Q: What does LDA give for a 6-layer stack of MoS2 in AbA CaC AbA CaC AbA BcB stacking (stacking sequence read from the bottom up, capital letters denote anions) (remark: not checked against measurements)?
A: The lattice constant (fixed at the monolayer value) is 3.120 Å, the out-of-plane potential difference (top minus bottom, in vacuum) is -83.3 mV and the out-of-plane polarization P_2D (positive upward) is -0.738 pC/m.

Task: estimate the LDA result for a HfSe2-supported SnSSe layer (Se-Sn-S bottom to top) under the AbC AbC → AbC BcA sliding transition (site order bottom to top, uppercase = anion, coherently strained layers) (remark: not checked against measurements).
Answer: a 3.685 Å, change in the potential step ΔV = V(vacuum above) − V(vacuum below) -93.5 mV, reversible 2D polarisation P⊥ (half the absolute change in perpendicular dipole moment per unit area) 0.414 pC/m, interlayer slip barrier from AbC AbC stacking 29.13 meV per unit cell, sliding barrier per unit area out of AbC AbC stacking 2.477 meV/Å² and sliding energy barrier from AbC BcA stacking 5.51 meV per unit cell

Task: estimate the rev-vdW-DF2 result for a parallel bilayer of GaSe-type AlSe on PtSe2 sliding from AbC AbbA to AbC BccB stacking (site order bottom to top, uppercase = anion, coherently strained layers) (remark: not checked against measurements).
Answer: a 3.734 Å, change in the potential step ΔV = V(vacuum above) − V(vacuum below) -112.4 mV and reversible 2D polarisation P⊥ (half the absolute change in perpendicular dipole moment per unit area) 0.498 pC/m

Q: What does LDA give for 6-layer WSe2 with the layer registry AbA/BcB/CaC/BcB/CaC/BcB (stacking sequence read from the bottom up, capital letters denote anions) (remark: not checked against measurements)?
A: The lattice constant (fixed at the monolayer value) is 3.252 Å, the out-of-plane potential difference (top minus bottom, in vacuum) is -65.9 mV and the out-of-plane polarization P_2D (positive upward) is -0.583 pC/m.

Q: What does rev-vdW-DF2 give for a SnS2-supported SnSSe layer (Se-Sn-S bottom to top) under the AbC AbC → AbC BcA sliding transition (site order bottom to top, uppercase = anion, coherently strained layers) (remark: not checked against measurements)?
A: The a is 3.715 Å, the change in the potential step ΔV = V(vacuum above) − V(vacuum below) is -79.6 mV and the reversible 2D polarisation P⊥ (half the absolute change in perpendicular dipole moment per unit area) is 0.352 pC/m.

Task: estimate the LDA result for a GaSe-type In2SSe homobilayer with S-terminated inner faces, Se-terminated outer faces and In pairs mid-layer, sliding from the AbbA BccB to the AbbA CaaC stacking (stacking sequence read from the bottom up, capital letters denote anions) (remark: not checked against measurements).
Answer: lattice constant (fixed at the monolayer value) 3.877 Å, change in the potential step ΔV = V(vacuum above) − V(vacuum below) -56.8 mV, reversible 2D polarisation P⊥ (half the absolute change in perpendicular dipole moment per unit area) 0.252 pC/m, energy barrier to lateral sliding of the layers 24.66 meV per unit cell, area-normalized sliding barrier 1.894 meV/Å² and maximum shear stress along the interlayer sliding path 436 MPa

Task: estimate the LDA result for a parallel bilayer of H-WTe2 on PtS2 sliding from AbC AbA to AbC BcB stacking (site order bottom to top, uppercase = anion, coherently strained layers) (remark: not checked against measurements).
Answer: a 3.496 Å, change in the potential step ΔV = V(vacuum above) − V(vacuum below) -90.3 mV, reversible 2D polarisation P⊥ (half the absolute change in perpendicular dipole moment per unit area) 0.400 pC/m, sliding barrier (out of AbC BcB stacking) 36.21 meV per unit cell, sliding barrier per area (out of AbC BcB stacking) 3.420 meV/Å² and sliding barrier (out of AbC AbA stacking) 16.76 meV per unit cell

Q: What does optB86b-vdW give for a bilayer of ZrSSe (Se-Zr-S from the bottom) on HfSe2 sliding from AbC AcB to AbC BaC stacking (sites lettered from the bottom, anions in capitals, strained to a common lattice) (remark: not checked against measurements)?
A: The a is 3.718 Å, the change in the potential step ΔV = V(vacuum above) − V(vacuum below) is -173.9 mV and the reversible 2D polarisation P⊥ (half the absolute change in perpendicular dipole moment per unit area) is 0.770 pC/m.

Q: What does r2SCAN+rVV10 give for AbbA–BccB–CbbC–BccB-stacked 4L GaSe (stacking sequence read from the bottom up, capital letters denote anions)?
A: The lattice constant (fixed at the monolayer value) is 3.751 Å.

Task: estimate the LDA result for a 3-layer stack of α-In2Se3-type Ga2Se3 (fourfold side up) in AcBbA BaCcB CbAaC stacking (sites lettered from the bottom, anions in capitals) (remark: not checked against measurements).
Answer: lattice constant (fixed at the monolayer value) 3.736 Å

Q: What does LDA give for a bilayer of H-MoSeTe (Se-Mo-Te from the bottom) on H-MoSeTe (Te-Mo-Se from the bottom) sliding from AbA BcB to AbA CaC stacking (stacking sequence read from the bottom up, capital letters denote anions) (remark: not checked against measurements)?
A: The lattice constant (fixed at the monolayer value) is 3.355 Å, the change in the potential step ΔV = V(vacuum above) − V(vacuum below) is 192.9 mV, the reversible 2D polarisation P⊥ (half the absolute change in perpendicular dipole moment per unit area) is 0.854 pC/m, the energy barrier to lateral sliding of the layers is 24.76 meV per unit cell, the area-normalized sliding barrier is 2.540 meV/Å² and the maximum shear stress along the interlayer sliding path is 672 MPa.

Task: estimate the LDA result for monolayer CuInP2Se6 with a CuInP2S6-type structure (+4% in-plane biaxial strain, relaxation started from the polar phase, upward polarization) (remark: not checked against measurements).
Answer: a 6.555 Å, distance between the top and bottom atomic planes 3.40 Å, out-of-plane polarization P_2D (positive upward) 2.79 pC/m, electrostatic potential jump across the slab, top minus bottom vacuum 0.316 V and average in-plane 2D stress (tensile positive) 2.75 N/m

Task: estimate the LDA result for an α-In2Se3-type monolayer of AlGaSeTe2 (Te-Al-Se-Ga-Te from the bottom) (relaxed from a polar start, fourfold metal below and sixfold above) (remark: not checked against measurements; the polar form is unstable; another form is lower than the polar one).
Answer: a 3.983 Å, distance between the top and bottom atomic planes 6.50 Å, Δz of the middle anion above the metals' average 0.389 Å, out-of-plane polarization P_2D (positive upward) -8.18 pC/m and electrostatic potential jump across the slab, top minus bottom vacuum -0.924 V

Q: What does LDA give for a bilayer of H-WSeTe (Se-W-Te from the bottom) sliding from AbA BcB to AbA CaC stacking (stacking sequence read from the bottom up, capital letters denote anions) (remark: not checked against measurements)?
A: The lattice constant (fixed at the monolayer value) is 3.363 Å, the change in the potential step ΔV = V(vacuum above) − V(vacuum below) is 133.2 mV, the reversible 2D polarisation P⊥ (half the absolute change in perpendicular dipole moment per unit area) is 0.590 pC/m, the sliding energy barrier from AbA BcB stacking is 26.59 meV per unit cell, the sliding barrier per area (out of AbA BcB stacking) is 2.715 meV/Å² and the interlayer sliding barrier starting from the AbA CaC configuration is 15.95 meV per unit cell.

Q: What does LDA give for an α-In2Se3-type Ga2SSe2 monolayer ordered Se-Ga-S-Ga-Se upward (polar initial geometry, 4-coordinated metal lower and 6-coordinated metal upper, then relaxed) (remark: not checked against measurements)?
A: The a is 3.691 Å, the distance between the top and bottom atomic planes is 6.06 Å, the Δz of the middle anion above the metals' average is 0.357 Å, the out-of-plane polarization P_2D (positive upward) is -11.85 pC/m and the electrostatic potential jump across the slab, top minus bottom vacuum is -1.338 V.

Task: estimate the rev-vdW-DF2 result for an antiparallel bilayer of CdI2-type ZnCl2 on HfS2 sliding from AbC AcB to AbC BaC stacking (site order bottom to top, uppercase = anion, coherently strained layers) (remark: not checked against measurements).
Answer: a 3.591 Å, change in the potential step ΔV = V(vacuum above) − V(vacuum below) -39.2 mV, reversible 2D polarisation P⊥ (half the absolute change in perpendicular dipole moment per unit area) 0.173 pC/m and interlayer shear strength τs out of AbC AcB stacking 296 MPa

Q: What does r2SCAN+rVV10 give for a bilayer of α-In2Se3-type Al2Se3 (fourfold side down) sliding from AbBcA BaAcB to AbBcA CbBaC stacking (sites lettered from the bottom, anions in capitals)?
A: The lattice constant (fixed at the monolayer value) is 3.748 Å.

Task: estimate the LDA result for the AbC AbC → AbC BcA sliding path of parallel bilayer GeI2 (stacking sequence read from the bottom up, capital letters denote anions) (remark: not checked against measurements).
Answer: lattice constant (fixed at the monolayer value) 4.137 Å, interlayer slip barrier from AbC AbC stacking 21.49 meV per unit cell, sliding barrier per unit area out of AbC AbC stacking 1.450 meV/Å², sliding energy barrier from AbC BcA stacking 12.43 meV per unit cell and interlayer shear strength τs out of AbC AbC stacking 294 MPa

Q: What does LDA give for a PtSe2-supported ZrSSe layer (Se-Zr-S bottom to top) under the AbC AbC → AbC BcA sliding transition (site order bottom to top, uppercase = anion, coherently strained layers) (remark: not checked against measurements)?
A: The a is 3.668 Å.

Q: What does rev-vdW-DF2 give for a bilayer of PtSSe (S-Pt-Se from the bottom) sliding from AbC AcB to AbC BaC stacking (sites lettered from the bottom, anions in capitals) (remark: not checked against measurements)?
A: The lattice constant (fixed at the monolayer value) is 3.628 Å, the change in the potential step ΔV = V(vacuum above) − V(vacuum below) is -188.5 mV and the reversible 2D polarisation P⊥ (half the absolute change in perpendicular dipole moment per unit area) is 0.834 pC/m.

Task: estimate the LDA result for a bilayer of GaSe-type Ga2SSe (Se-Ga-Ga-S from the bottom) on PtSe2 sliding from AbC AccA to AbC BaaB stacking (site order bottom to top, uppercase = anion, coherently strained layers) (remark: not checked against measurements).
Answer: a 3.648 Å, change in the potential step ΔV = V(vacuum above) − V(vacuum below) -156.2 mV, reversible 2D polarisation P⊥ (half the absolute change in perpendicular dipole moment per unit area) 0.692 pC/m, ΔE_slide out of AbC BaaB stacking 21.55 meV per unit cell, sliding barrier per area (out of AbC BaaB stacking) 1.870 meV/Å² and sliding barrier out of AbC AccA stacking 17.87 meV per unit cell

Q: What does PBEsol give for an α-In2Se3-type Ga2SeTe2 monolayer ordered Te-Ga-Se-Ga-Te upward (polar initial geometry, 4-coordinated metal lower and 6-coordinated metal upper, then relaxed) (remark: not checked against measurements; another form is lower than the polar one)?
A: The a is 4.014 Å, the distance between the top and bottom atomic planes is 6.53 Å, the Δz of the middle anion above the metals' average is 0.411 Å, the out-of-plane polarization P_2D (positive upward) is -7.86 pC/m and the electrostatic potential jump across the slab, top minus bottom vacuum is -0.888 V.

Task: estimate the r2SCAN+rVV10 result for bilayer MgBr2 in antiparallel alignment as it slides from the AbC AcB to the AbC BaC configuration (stacking sequence read from the bottom up, capital letters denote anions).
Answer: lattice constant (fixed at the monolayer value) 3.821 Å

Q: What does r2SCAN+rVV10 give for an antiparallel bilayer of GaSe-type GaTe sliding from AbbA BaaB to AbbA CbbC stacking (stacking sequence read from the bottom up, capital letters denote anions)?
A: The lattice constant (fixed at the monolayer value) is 4.064 Å.

Task: estimate the rev-vdW-DF2 result for a bilayer of SnSSe (S-Sn-Se from the bottom) sliding from AbC AbC to AbC BcA stacking (stacking sequence read from the bottom up, capital letters denote anions) (remark: not checked against measurements).
Answer: lattice constant (fixed at the monolayer value) 3.758 Å, change in the potential step ΔV = V(vacuum above) − V(vacuum below) 90.4 mV and reversible 2D polarisation P⊥ (half the absolute change in perpendicular dipole moment per unit area) 0.400 pC/m

Task: estimate the LDA result for an antiparallel bilayer of MgCl2 on PtSe2 sliding from AbC AcB to AbC BaC stacking (sites lettered from the bottom, anions in capitals, strained to a common lattice) (remark: not checked against measurements).
Answer: a 3.636 Å, change in the potential step ΔV = V(vacuum above) − V(vacuum below) -53.2 mV, reversible 2D polarisation P⊥ (half the absolute change in perpendicular dipole moment per unit area) 0.235 pC/m, sliding energy barrier per unit cell out of AbC BaC stacking 12.50 meV per unit cell, sliding barrier per area out of AbC BaC stacking 1.091 meV/Å² and sliding energy barrier per unit cell out of AbC AcB stacking 10.58 meV per unit cell